crystal  system  functional  remark  result
hydrogen-passivated silicon (001) 2×1 surface at +3.0% strain parallel to the surface  neutral Te atom on Si's site, surface cell area 2.51 nm²  rev-vdW-DF2//r2SCAN+rVV10  r2SCAN+rVV10 missed its lab check  E_seg, 9th → 1st (outermost) layer (negative if favorable) 0.66 eV; ΔE(9→2), negative when favorable -0.35 eV; third-layer segregation energy between the dimer rows, referenced to the ninth layer, negative if favourable -0.10 eV; segregation energy from layer 9 to layer 3 (beneath a dimer row), negative if favorable 0.02 eV; segregation energy from the ninth to the fourth atomic layer (between the dimer rows), negative if favourable -0.05 eV; ΔE_seg (L9 → L4, sub-dimer-row site), <0 favourable 0.14 eV
non-crystalline In–Ga–Zn oxide with [In]:[Ga]:[Zn] = 5:1:3  O atom (bonded to 2 In and 1 Ga; 2.75 Å from the defect) at an O vacancy holding one H (charge +1; as H on metal; the missing O was bonded to 1 In, 1 Ga and 1 Zn; nearest metals Ga at 1.7 Å, Zn at 1.8 Å, In at 2.3 Å, Zn at 3.4 Å and In at 3.5 Å)  LAK on r2SCAN geometries  such values missed their lab check; a learned potential made the glass  nuclear quadrupole coupling constant C_Q of ¹⁷O 4.92 MHz
bare (001) surface of monoclinic HfO2  surface Hf atom (bonded to 6 O, and to Cl of the adsorbate; 1.2 Å below the adsorbate-free surface's top heavy atom) beside reacted SiCl4 (split into Cl3Si (on Hf and O) and Cl (on Hf)), surface coverage 0.95 nm⁻²  PBEsol ΔSCF on r2SCAN+rVV10 geometries  its lab check passed, but had no case like this; the surface is metastable, as it has a lower form; includes a rearrangement of the slab; other products may be lower; less sure for a transition metal in a compound  XPS chemical shift of Hf 4f7/2 from the substrate component 0.39 eV
non-crystalline In–Ga–Zn oxide with [In]:[Ga]:[Zn] = 1:2:1  O atom (bonded to 1 In, 2 Ga and 1 Zn; 2.69 Å from the defect) at interstitial H (charge -1; as a hydroxyl; nearest metals Ga at 2.3 Å, Ga at 2.4 Å, In at 2.5 Å, Ga at 2.6 Å and In at 2.9 Å)  r2SCAN  such values missed their lab check; a learned potential made the glass; metals trap two of the electrons, and in HSE06 such forms are almost never as stable as charge +1; includes a lasting rearrangement of the glass  nuclear quadrupole coupling constant C_Q of ¹⁷O 3.25 MHz; asymmetry parameter η of the electric field gradient tensor 0.55
GaAs  pair made of a S-on-As substitution and a Mg-on-Ga substitution, most stable configuration of each charge state  HSE06  -  P_min (q = 0), lowest principal value of the elastic dipole tensor Pij (P > 0 for expansion) 0.8 eV; second-largest principal component of the elastic dipole tensor for charge state 0 (positive if the defect expands the lattice) 1.1 eV; elastic dipole tensor, max. principal value (q = 0, > 0 for expansion) 1.1 eV
reaction Co(acac)2(g) + 2 SiH3N(CH3)2(g) → CoSi2(s) + 2 HN(CH3)2(g) + 2 CH3CCH(g) + 2 HCHO(g) + 2 CO(g) + 3 H2(g)  acac: acetylacetonate  r2SCAN+rVV10//rev-vdW-DF2  this method missed its lab check, putting depositions too far uphill  reaction energy (electronic) 8.50 eV; Gibbs reaction energy at 200 °C, all gases at 1 bar each 2.22 eV; Gibbs reaction energy at 300 °C, all gases at 1 bar each 1.05 eV; Gibbs reaction energy at 400 °C, all gases at 1 bar each -0.11 eV
calcium and molybdenum co-doped tetragonal-phase ZrO2 (P42/nmc), at 6.25% and 6.25% of cation sites, respectively  stress-free, Zr28Ca2Mo2O64 SQS supercell, one configuration  LDA  not checked against measurements  pseudocubic lattice parameter, shortest axis 5.038 angstrom; intermediate edge length of the pseudocubic cell 5.084 angstrom; longest pseudocubic lattice parameter 5.098 angstrom
a 3-atom Bi cluster on bare C54-TiSi2(001)  lowest form found, including any reaction with the surface  PBEsol  the same calculation in r2SCAN+rVV10 missed its lab check; it reacts with the surface, and a lower structure may well be missing; the thin slab distorts; the surface is metastable, as it has a lower form  Eb/n relative to isolated adatoms (positive = attractive) -0.22 eV; energy released per atom on forming the adsorbed cluster from free gas-phase atoms (positive if exothermic) 3.72 eV
amorphous SiO2 with a surface concentration of 1.4 free –OH sites/nm²  etch step (*O)2SiF2 + Cl2(g) → (*O)SiClF2 + *OCl (Cl2 breaking the Si-O back bond; once the site has reacted with 1 HF), at the Si atom initially bonded to two F (1.58, 1.58 Å) and two O (1.59, 1.61 Å), 1.61 Å bond cleaved, 1.45 nm² surface cell  RPBE//r2SCAN+rVV10  not checked against measurements; one patch of a glass that a learned potential made; one site of one small amorphous model; the surface is metastable, as it has a lower form  adsorption energy E_ads before reaction (negative = exothermic) 0.20 eV
amorphous In-Ga oxide (In:Ga = 1:2)  O atom (bonded to 1 In and 2 Ga; 3.02 Å from the defect) at interstitial H (charge +1; as a hydroxyl; nearest metals Ga at 2.4 Å, In at 2.6 Å, In at 2.7 Å, In at 3.0 Å and Ga at 3.1 Å)  r2SCAN  not checked against measurements; a learned potential made the glass; without the cell's charged background, about 0.2 eV higher per unit of positive charge; with the core hole its sign may differ  initial-state ΔBE(O 1s) vs. the O mean in the defect-free film -0.38 eV; initial-state O 1s core-level binding energy shift relative to the same atom in the defect-free structure 0.08 eV
gallium zinc oxide (amorphous, 1 Ga per 2 Zn)  Ga atom (neighbours O at 1.85, 1.92, 1.94, 2.05 and 2.08 Å; nearest metal Ga at 2.79 Å; 5.01 Å from the defect) at an O vacancy holding one H (charge 0; as H on metal; the missing O was bonded to 4 Zn; nearest metals Zn at 1.5 Å, Zn at 1.6 Å, Zn at 1.8 Å, Zn at 2.4 Å and Zn at 3.5 Å)  LAK on r2SCAN geometries  a learned potential made the glass; this form is never the stable one in HSE06  integrated s spin density within the atom's PAW sphere 0.002 electrons; p-orbital spin population in the atom's PAW sphere 0.002 electrons; d contribution to the atomic spin moment inside the PAW sphere 0.001 electrons
GaP  Cl-on-P substitution, total spin moment of 0 μB in the +2 charge state and 1 μB in the +1 charge state  HISS  one charge is never the lowest (negative U); such values missed their lab check  vertical photoluminescence energy for electron capture at charge +2 0.56 eV; vertical photoionization energy for electron emission from charge state +1 0.68 eV; vertical transition energy for radiative hole capture, initial charge state +1 1.87 eV; vertical hole photoionization energy of the defect in charge state +2 1.98 eV